Computed values

PNO2F6 (space group C2/m), at 0.5 GPa by HSE06+D3 => calculated minimum vertical band gap 5.821 eV
Zn2CdO3 (space group P3m1) by PBEsol (remark: doubtful: the gap is so narrow that the bands may be crossed or inverted) => calculated minimum vertical band gap 0.020 eV